Crystal & Case & Theory & Result \\
\hline
hexagonal iron germanide & neutral interstitial Ge, 36-atom supercell & DFT-r2SCAN & mean density of states in a window of roughly ±0.4 eV centred on E$_F$ 0.500 states/eV per atom; spin polarization near E$_F$ -11.83 %; maximum site-projected spin moment 2.390 μB \\
(100) tetragonal hafnium oxide surface & 7.1 Å thick layer & DFT-PBEsol & surface energy γ 1.21 J/m² \\